DFT results

Co(iPr-dad) adsorbed on Si-terminated CoSi2(111), iPr-dad: 1,4-diisopropyl-1,4-diazabutadiene by rev-vdW-DF2 -> shortest bond from adsorbate Co to surface Si 2.28 Å, shortest bond from adsorbate Co to surface Co 2.55 Å, shortest bond from adsorbate N to surface Si 1.86 Å, longest C-C bond length within the adsorbate 1.53 Å, Co-N bond length within the adsorbate 2.05 Å, longest C-N bond length within the adsorbate 1.51 Å